Simulation summary

At the r²SCAN+rVV10 level, γ-CaCl₂·4H₂O shows a magnitude of the Cl quadrupole coupling constant of 3.62 MHz and a highest NQR transition frequency for Cl of 1.90 MHz. According to DFT-r2SCAN, tetragonal LaMgRhSi₂ [I-4m2] has a bulk modulus B0 of 109 GPa. At the DFT-r2SCAN level, orthorhombic BaAg₂O₃ [Pmmn] shows a density of states at the Fermi energy of 0.25 per eV per atom. According to DFT-r2SCAN, hexagonal WMnP₂ [P6₃/mmc] has a phosphorus electric field gradient (Vzz) of 0.06 ×10²¹ V/m² and a P-site field-gradient asymmetry parameter of 0.00. According to DFT-r2SCAN, Cs4Pa3UO12 [Im-3m] has a magnetic moment of 0.05 μ_B/atom. At the r²SCAN+rVV10 shifted to the HSE06 gap level, Ca(SH)2 [P-3m1] shows a n(E ⊥ c) at 589 nm of 1.90 and a refractive index at 589 nm for light polarized along c of 1.89. At the r²SCAN+rVV10 level, rhombohedral MgI₂ [R-3m] shows a magnesium electric field gradient (Vzz) of 0.00 ×10²¹ V/m², an iodine electric field gradient (Vzz) of -4.48 ×10²¹ V/m², an I-site field-gradient asymmetry parameter of 0.00, a magnitude of the I quadrupole coupling constant of 74.5 MHz and a highest NQR transition frequency for I of 22.4 MHz. According to DFT-r2SCAN, orthorhombic Sr₂AgZn₃ [Fmmm] has an interband imaginary permittivity ε″ at 3 eV of 3.3 and an interband imaginary permittivity ε″ at 5 eV of 3.3.